Relaxed structures from a DFT study of these cases:
- H in place of one W atom in the top plane of the W(100) surface; H sits at the side of the vacancy
- H in place of one W atom 1.5 Å below the W(100) surface; H sits at the side of the vacancy
- H in place of one W atom 3.1 Å below the W(100) surface; H sits at the side of the vacancy
- H in place of one W atom 4.6 Å below the W(100) surface; H sits at the side of the vacancy

They can include metastable forms, forms that only their symmetry keeps from distorting, and reference structures, such as a clean host or a free molecule. Many lattices were held, and may come from another functional. Learned potentials proposed many of the starting structures, and made any amorphous part.

A slab (1 H and 55 W atoms), relaxed in rev-vdW-DF2 with the first 16 atoms held:
56
Lattice="8.9724 0 0 0 8.9724 0 0 0 23" pbc="T T F"
W 2.243 0 5.5
W 6.729 0 5.5
W 0 2.243 5.5
W 4.486 2.243 5.5
W 2.243 4.486 5.5
W 6.729 4.486 5.5
W 0 6.729 5.5
W 4.486 6.729 5.5
W 0 0 7.086
W 4.486 0 7.086
W 2.243 2.243 7.086
W 6.729 2.243 7.086
W 0 4.486 7.086
W 4.486 4.486 7.086
W 2.243 6.729 7.086
W 6.729 6.729 7.086
W 6.732 0.002 8.657
W 0.002 2.243 8.67
W 4.484 2.245 8.67
W 2.245 4.487 8.655
W 6.731 4.485 8.661
W 4.485 6.729 8.661
W 8.971 6.728 8.657
W 2.244 8.971 8.655
W 0.003 0.003 10.248
W 4.489 0.006 10.243
W 6.727 2.243 10.238
W 0.002 4.482 10.248
W 6.726 6.728 10.243
W 2.251 2.246 10.254
W 4.487 4.48 10.253
W 2.244 6.728 10.251
W 2.265 0.011 11.796
W 6.726 0.007 11.806
W 0.003 2.241 11.832
W 4.476 2.245 11.847
W 2.268 4.478 11.803
W 6.717 4.478 11.818
W 4.468 6.733 11.808
W 8.969 6.731 11.804
W 4.478 0 13.43
W 6.693 2.239 13.389
W 0.035 4.491 13.396
W 2.234 6.742 13.445
W 6.692 6.729 13.392
W 0.048 8.97 13.416
W 2.25 2.229 13.481
W 4.485 4.492 13.474
H 3.55 3.206 14.753
W 2.206 4.548 14.822
W 4.486 6.79 14.826
W 2.265 8.933 14.82
W 8.706 2.249 14.882
W 6.969 4.499 14.874
W 8.737 6.702 14.881
W 6.95 8.943 14.861

A slab (1 H and 55 W atoms), relaxed in rev-vdW-DF2 with the first 16 atoms held:
56
Lattice="8.9724 0 0 0 8.9724 0 0 0 23" pbc="T T F"
W 2.243 0 5.5
W 6.729 0 5.5
W 0 2.243 5.5
W 4.486 2.243 5.5
W 2.243 4.486 5.5
W 6.729 4.486 5.5
W 0 6.729 5.5
W 4.486 6.729 5.5
W 0 0 7.086
W 4.486 0 7.086
W 2.243 2.243 7.086
W 6.729 2.243 7.086
W 0 4.486 7.086
W 4.486 4.486 7.086
W 2.243 6.729 7.086
W 6.729 6.729 7.086
W 6.73 0.001 8.662
W 4.486 2.241 8.668
W 8.971 2.243 8.67
W 2.244 4.488 8.651
W 6.73 4.485 8.662
W 4.486 6.73 8.663
W 8.971 6.729 8.658
W 2.245 8.971 8.652
W 2.248 2.244 10.246
W 6.726 2.243 10.248
W 0 4.484 10.245
W 4.487 4.482 10.242
W 2.245 6.73 10.247
W 6.726 6.731 10.249
W 0.002 0.003 10.251
W 4.49 0.006 10.254
W 2.269 0.01 11.791
W 6.726 0.015 11.822
W 0.002 2.242 11.831
W 4.466 2.242 11.84
W 2.26 4.48 11.791
W 6.724 4.479 11.819
W 0.002 6.726 11.806
W 4.466 6.728 11.815
W 6.682 2.249 13.42
W 0.041 4.481 13.396
W 4.473 4.481 13.423
W 2.246 6.737 13.447
W 6.692 6.742 13.405
W 0.073 8.962 13.405
W 2.248 2.242 13.458
W 4.467 8.96 13.481
H 5.469 1.173 14.68
W 2.258 4.528 14.808
W 4.476 6.618 14.84
W 2.26 8.966 14.818
W 8.741 2.258 14.877
W 6.957 4.561 14.879
W 8.744 6.682 14.884
W 7.034 8.969 14.887

A slab (1 H and 55 W atoms), relaxed in rev-vdW-DF2 with the first 16 atoms held:
56
Lattice="8.9724 0 0 0 8.9724 0 0 0 23" pbc="T T F"
W 2.243 0 5.5
W 6.729 0 5.5
W 0 2.243 5.5
W 4.486 2.243 5.5
W 2.243 4.486 5.5
W 6.729 4.486 5.5
W 0 6.729 5.5
W 4.486 6.729 5.5
W 0 0 7.086
W 4.486 0 7.086
W 2.243 2.243 7.086
W 6.729 2.243 7.086
W 0 4.486 7.086
W 4.486 4.486 7.086
W 2.243 6.729 7.086
W 6.729 6.729 7.086
W 6.727 0.001 8.661
W 0 2.243 8.669
W 4.485 2.244 8.667
W 2.245 4.487 8.654
W 6.732 4.485 8.659
W 4.484 6.73 8.664
W 8.97 6.729 8.656
W 2.243 8.971 8.653
W 8.97 0.002 10.246
W 2.252 2.243 10.248
W 6.726 2.242 10.237
W 0.003 4.483 10.25
W 4.488 4.48 10.247
W 2.244 6.729 10.25
W 6.724 6.728 10.248
W 4.487 0.007 10.252
W 2.259 0.012 11.791
W 6.718 0.007 11.819
W 0.003 2.247 11.832
W 2.269 4.481 11.801
W 6.727 4.474 11.81
W 4.463 6.732 11.822
W 8.97 6.722 11.802
W 4.475 2.247 11.852
W 4.471 0.011 13.442
W 6.7 2.243 13.395
W 0.056 4.486 13.422
W 4.487 4.485 13.447
W 6.693 6.717 13.396
W 0.052 8.965 13.388
W 2.249 2.251 13.462
W 2.235 6.723 13.452
W 2.299 4.506 14.823
W 6.946 4.478 14.849
W 4.446 6.776 14.846
W 2.208 8.951 14.809
W 8.732 2.203 14.887
W 8.723 6.758 14.875
W 6.968 8.954 14.889
H 5.042 8.627 15.374

A slab (1 H and 55 W atoms), relaxed in rev-vdW-DF2 with the first 16 atoms held:
56
Lattice="8.9724 0 0 0 8.9724 0 0 0 23" pbc="T T F"
W 2.243 0 5.5
W 6.729 0 5.5
W 0 2.243 5.5
W 4.486 2.243 5.5
W 2.243 4.486 5.5
W 6.729 4.486 5.5
W 0 6.729 5.5
W 4.486 6.729 5.5
W 0 0 7.086
W 4.486 0 7.086
W 2.243 2.243 7.086
W 6.729 2.243 7.086
W 0 4.486 7.086
W 4.486 4.486 7.086
W 2.243 6.729 7.086
W 6.729 6.729 7.086
W 4.492 6.73 8.649
W 8.967 6.73 8.649
W 6.729 0.007 8.669
W 0.001 2.242 8.66
W 4.485 2.242 8.66
W 2.243 4.496 8.658
W 6.729 4.478 8.669
W 2.243 8.963 8.664
W 2.243 2.25 10.221
W 0.005 4.473 10.246
W 4.481 4.473 10.246
W 2.243 6.725 10.235
W 6.729 6.729 10.247
W 0.007 0.011 10.251
W 4.478 0.011 10.25
W 6.729 2.24 10.259
W 2.243 4.501 11.814
W 6.729 4.51 11.811
W 0.013 6.729 11.774
W 4.473 6.73 11.774
W 6.729 8.945 11.814
W 2.242 8.965 11.828
W 0.068 2.244 11.867
W 4.418 2.244 11.867
H 2.236 1.762 12.744
W 6.729 2.24 13.309
W 4.532 4.549 13.42
W 8.924 4.549 13.421
W 4.543 8.893 13.441
W 8.913 8.893 13.442
W 2.242 6.724 13.471
W 6.729 6.723 13.493
W 2.241 0.929 14.393
W 2.241 3.592 14.389
W 4.528 6.717 14.829
W 8.931 6.717 14.829
W 6.725 0.307 14.911
W 4.592 2.249 14.91
W 8.864 2.25 14.911
W 6.725 4.182 14.905

A slab (1 H and 55 W atoms), relaxed in rev-vdW-DF2 with the first 16 atoms held:
56
Lattice="8.9724 0 0 0 8.9724 0 0 0 23" pbc="T T F"
W 2.243 0 5.5
W 6.729 0 5.5
W 0 2.243 5.5
W 4.486 2.243 5.5
W 2.243 4.486 5.5
W 6.729 4.486 5.5
W 0 6.729 5.5
W 4.486 6.729 5.5
W 0 0 7.086
W 4.486 0 7.086
W 2.243 2.243 7.086
W 6.729 2.243 7.086
W 0 4.486 7.086
W 4.486 4.486 7.086
W 2.243 6.729 7.086
W 6.729 6.729 7.086
W 2.242 0.001 8.659
W 4.489 2.244 8.668
W 8.971 2.243 8.672
W 2.241 4.485 8.659
W 6.727 4.487 8.654
W 0.001 6.729 8.658
W 4.489 6.729 8.663
W 6.728 8.97 8.654
W 0 0.003 10.248
W 4.487 0.006 10.244
W 2.244 2.244 10.236
W 4.484 4.478 10.249
W 2.246 6.728 10.247
W 6.728 6.729 10.249
W 6.722 2.244 10.251
W 8.97 4.483 10.252
W 2.252 0.006 11.807
W 6.711 0.01 11.797
W 4.496 2.244 11.847
W 8.968 2.247 11.84
W 2.248 4.474 11.818
W 6.704 4.479 11.801
W 0 6.73 11.804
W 4.511 6.728 11.816
W 4.505 0.002 13.439
W 8.93 -0.001 13.404
W 2.274 2.232 13.377
W 8.923 4.498 13.416
W 2.284 6.728 13.39
W 6.728 2.248 13.464
W 4.479 4.486 13.452
W 6.732 6.725 13.454
W 6.677 4.493 14.814
W 4.503 6.782 14.829
W 6.726 8.949 14.813
W 0.281 2.278 14.934
W 1.987 4.433 14.91
W 0.263 6.777 14.876
W 2.021 8.911 14.872
H 1.214 3.292 16.253

A slab (1 H and 55 W atoms), relaxed in rev-vdW-DF2 with the first 16 atoms held:
56
Lattice="8.9724 0 0 0 8.9724 0 0 0 23" pbc="T T F"
W 2.243 0 5.5
W 6.729 0 5.5
W 0 2.243 5.5
W 4.486 2.243 5.5
W 2.243 4.486 5.5
W 6.729 4.486 5.5
W 0 6.729 5.5
W 4.486 6.729 5.5
W 0 0 7.086
W 4.486 0 7.086
W 2.243 2.243 7.086
W 6.729 2.243 7.086
W 0 4.486 7.086
W 4.486 4.486 7.086
W 2.243 6.729 7.086
W 6.729 6.729 7.086
W 6.729 0 8.656
W 0.004 2.249 8.655
W 4.479 2.252 8.661
W 2.25 4.492 8.684
W 6.729 4.486 8.677
W 0.008 6.723 8.657
W 4.477 6.721 8.663
W 2.246 8.971 8.675
W 6.727 2.241 10.242
W 2.255 2.252 10.241
W 0.008 4.501 10.245
W 6.728 6.73 10.242
W 4.491 8.971 10.24
W 8.97 8.971 10.234
W 4.465 4.487 10.259
W 2.243 6.71 10.256
H 1.341 3.563 11.587
W 6.751 0.002 11.806
W 8.961 2.237 11.8
W 4.47 2.263 11.804
W 6.751 4.489 11.81
W 4.465 6.708 11.803
W 8.967 6.734 11.799
W 2.266 8.97 11.799
W 0.054 -0.001 13.395
W 6.705 2.25 13.413
W 2.226 2.266 13.395
W 0.099 4.49 13.391
W 4.527 4.482 13.4
W 2.214 6.694 13.381
W 6.703 6.723 13.414
W 4.533 8.97 13.401
W 2.475 0.009 14.842
W 4.262 2.229 14.844
W 2.476 4.49 14.839
W 4.257 6.736 14.833
W 6.995 0.005 14.884
W 8.75 2.197 14.87
W 7.069 4.492 14.862
W 8.76 6.759 14.864

A slab (1 H and 55 W atoms), relaxed in rev-vdW-DF2 with the first 16 atoms held:
56
Lattice="8.9724 0 0 0 8.9724 0 0 0 23" pbc="T T F"
W 2.243 0 5.5
W 6.729 0 5.5
W 0 2.243 5.5
W 4.486 2.243 5.5
W 2.243 4.486 5.5
W 6.729 4.486 5.5
W 0 6.729 5.5
W 4.486 6.729 5.5
W 0 0 7.086
W 4.486 0 7.086
W 2.243 2.243 7.086
W 6.729 2.243 7.086
W 0 4.486 7.086
W 4.486 4.486 7.086
W 2.243 6.729 7.086
W 6.729 6.729 7.086
W 2.248 0 8.678
W 6.73 0 8.658
W 0.004 2.248 8.658
W 4.481 2.248 8.66
W 2.244 4.486 8.673
W 6.732 4.486 8.681
W 0.004 6.724 8.658
W 4.481 6.724 8.66
W 4.494 0 10.239
W 8.971 0 10.232
W 6.729 2.24 10.241
W 6.729 6.732 10.241
W 2.243 2.245 10.255
W 4.483 4.486 10.261
W 8.969 4.486 10.255
W 2.243 6.727 10.255
H 2.33 4.493 10.555
W 2.268 0 11.803
W 6.751 0 11.807
W 8.968 2.24 11.799
W 4.471 2.261 11.809
W 6.756 4.486 11.815
W 4.471 6.712 11.809
W 8.968 6.733 11.799
W 0.057 0 13.394
W 4.536 0 13.401
W 6.708 2.249 13.414
W 2.217 2.279 13.379
W 0.122 4.486 13.371
W 4.533 4.486 13.401
W 2.218 6.693 13.379
W 6.708 6.723 13.414
W 2.476 -0.001 14.836
W 4.255 2.232 14.836
W 2.474 4.486 14.834
W 4.255 6.741 14.836
W 7.002 0 14.885
W 8.764 2.208 14.861
W 7.085 4.486 14.852
W 8.764 6.765 14.861

A slab (1 H and 55 W atoms), relaxed in rev-vdW-DF2 with the first 16 atoms held:
56
Lattice="8.9724 0 0 0 8.9724 0 0 0 23" pbc="T T F"
W 2.243 0 5.5
W 6.729 0 5.5
W 0 2.243 5.5
W 4.486 2.243 5.5
W 2.243 4.486 5.5
W 6.729 4.486 5.5
W 0 6.729 5.5
W 4.486 6.729 5.5
W 0 0 7.086
W 4.486 0 7.086
W 2.243 2.243 7.086
W 6.729 2.243 7.086
W 0 4.486 7.086
W 4.486 4.486 7.086
W 2.243 6.729 7.086
W 6.729 6.729 7.086
W 6.73 0.001 8.651
W 4.484 2.243 8.653
W 8.968 2.244 8.651
W 2.245 4.514 8.664
W 6.73 4.485 8.653
W 0.023 6.729 8.66
W 4.459 6.729 8.662
W 2.245 8.947 8.66
W 2.242 2.242 10.228
W 6.727 2.243 10.235
W 0.016 4.498 10.227
W 4.476 4.496 10.231
W 6.724 6.729 10.223
W 0.011 8.962 10.222
W 4.478 8.96 10.228
H 1.997 6.945 11.466
W 6.743 0.004 11.797
W 4.473 2.241 11.804
W 8.949 2.242 11.793
W 2.264 4.484 11.783
W 6.744 4.481 11.798
W 4.458 6.725 11.786
W 8.963 6.728 11.773
W 2.264 8.964 11.776
W 0.047 -0.001 13.393
W 2.196 2.242 13.379
W 6.696 2.241 13.406
W 0.049 4.486 13.389
W 4.525 4.488 13.396
W 2.21 6.722 13.371
W 6.694 6.729 13.367
W 4.526 8.963 13.396
W 4.22 2.237 14.859
W 8.749 2.245 14.856
W 2.492 4.505 14.876
W 6.982 4.518 14.858
W 4.221 6.722 14.886
W 8.725 6.73 14.865
W 2.491 8.946 14.872
W 6.979 8.941 14.859

A slab (1 H and 55 W atoms), relaxed in rev-vdW-DF2 with the first 16 atoms held:
56
Lattice="8.9724 0 0 0 8.9724 0 0 0 23" pbc="T T F"
W 2.243 0 5.5
W 6.729 0 5.5
W 0 2.243 5.5
W 4.486 2.243 5.5
W 2.243 4.486 5.5
W 6.729 4.486 5.5
W 0 6.729 5.5
W 4.486 6.729 5.5
W 0 0 7.086
W 4.486 0 7.086
W 2.243 2.243 7.086
W 6.729 2.243 7.086
W 0 4.486 7.086
W 4.486 4.486 7.086
W 2.243 6.729 7.086
W 6.729 6.729 7.086
W 2.256 4.496 8.647
W 6.728 0 8.653
W 4.484 2.241 8.653
W 8.965 2.241 8.652
W 6.729 4.484 8.653
W 0.016 6.74 8.651
W 4.459 6.729 8.662
W 2.246 8.948 8.661
W 2.241 2.241 10.233
W 6.728 2.244 10.234
W 0.01 4.492 10.23
W 4.475 4.497 10.229
W 6.72 6.73 10.228
W 0.016 8.962 10.231
W 4.474 8.961 10.229
H 1.226 5.949 10.261
W 6.737 0.004 11.798
W 4.47 2.241 11.801
W 8.947 2.242 11.794
W 2.27 4.494 11.797
W 6.738 4.481 11.798
W 4.427 6.73 11.784
W 8.965 6.74 11.795
W 2.26 8.953 11.781
W 0.048 0 13.388
W 2.195 2.242 13.379
W 6.69 2.243 13.405
W 0.045 4.487 13.39
W 4.52 4.493 13.392
W 2.203 6.732 13.36
W 6.688 6.73 13.363
W 4.517 8.967 13.391
W 4.221 2.244 14.857
W 8.741 2.245 14.854
W 2.488 4.507 14.872
W 6.978 4.517 14.856
W 4.214 6.73 14.875
W 8.713 6.73 14.864
W 6.978 8.946 14.855
W 2.486 8.951 14.872
